DFT results

With r²SCAN, we obtain for a Ga atom (with a share of the trapped electrons; neighbours O at 1.86, 1.88 and 1.90 Å; nearest metal In at 2.50 Å; 2.56 Å from the defect) at interstitial H (charge -1; as a hydroxyl; nearest metals Ga at 2.3 Å, Ga at 2.4 Å, Ga at 2.6 Å, Ga at 3.0 Å and In at 3.3 Å) in amorphous In-Ga oxide (In:Ga = 1:2) (remark: a learned potential made the glass; metals trap two of the electrons, and in HSE06 such forms are almost never as stable as charge +1) a gain of s electrons in the atom's sphere (relative to the same atom without the defect) of 0.12.

Calculations on a Ga atom (with a share of the trapped electrons; neighbours O at 1.88, 1.89 and 2.01 Å; nearest metal Zn at 2.39 Å; 3.34 Å from the defect) at interstitial H (charge -1; as a hydroxyl; nearest metals Ga at 2.5 Å, Zn at 2.6 Å, Ga at 2.7 Å, Zn at 2.7 Å and Zn at 2.9 Å) in a-GaZnO (Ga:Zn = 2:1) with r²SCAN (remark: a learned potential made the glass; metals trap two of the electrons; includes a lasting rearrangement of the glass) yield a gain of s electrons in the atom's sphere (relative to the same atom without the defect) of 0.13.